Computed values

[PET-OMat-S (machine-learned potential)] trigonal In2GaNSb2 (P3m1): elastic constant C44 = 16.80 GPa, VRH Poisson's ratio = 0.336, hardness (Vickers, empirical estimate) = 2.531 GPa, longitudinal wave velocity of the polycrystalline aggregate = 3.446 km s⁻¹, polycrystalline transverse sound velocity = 1.711 km s⁻¹, Debye temperature from elastic constants = 190.8 K
[GGA-PBEsol] HfTeH2 (R3m): elastic constant C44 = 46.51 GPa, VRH Poisson's ratio = 0.228, longitudinal wave velocity of the polycrystalline aggregate = 4.447 km s⁻¹, polycrystalline transverse sound velocity = 2.640 km s⁻¹, Debye temperature from elastic constants = 367.2 K